Computed values

According to r2SCAN+rVV10//rev-vdW-DF2, dissociation of adsorbed Si3H8 into adsorbed SiH3SiH2 and SiH3 on the Si-terminated (112) surface of tetragonal WSi2 carrying 9.6 CO per nm² (supercell area of 1.24 nm²) (remark: the same calculation in rev-vdW-DF2 missed its lab check on clean surfaces' barriers; the surface itself rearranges; the layer rearranges into a lower form than its reference; an adsorbed state may be short-lived; the layer has a lower arrangement that the search missed; counts from the reactant's rearranged layer; the search may have missed a lower arrangement of the layer; may include a further rebuilding of the surface; the layer is metastable; a lower path may have been missed; no saddle, and the path may rise further) has a ΔE from the separately adsorbed products to the top of the proposed path of 3.49 eV.
According to RPBE//rev-vdW-DF2, SiH2Cl2* dissociation into SiHCl2* and H* on Si-terminated NbSi2(10-12) with 16.3 preadsorbed F atoms per nm² (supercell area of 1.53 nm²) (remark: the surface itself rearranges; the layer rearranges into a higher form than its reference, and a lower one may exist; an adsorbed state may be short-lived; the layer has a lower arrangement that the search missed; counts from the reactant's rearranged layer; may include a further rebuilding of the surface; no saddle, and the path may rise further; the top lies below the separated reactants or products) has a ΔE from the separately adsorbed products to the top of the proposed path of -0.37 eV.